{"compound": "C on Ga's site with added H near the interface of Si3N4 on the polar faces of GaN", "system": "5.7 Å inside GaN from interface 1, Si3N4/GaN on the (0001) Ga face", "method": "HSE06", "remark": "one site in one model; the passivant doesn't stay bonded at the defect; not checked against measurements", "binding energy (positive if bound) relative to interstitial H 4.9 Å into the GaN (Fermi level at the VBM of GaN) [eV]": 1.09, "binding energy (positive if bound) relative to interstitial H 4.9 Å into the GaN (Fermi level at mid-gap of GaN) [eV]": 1.09}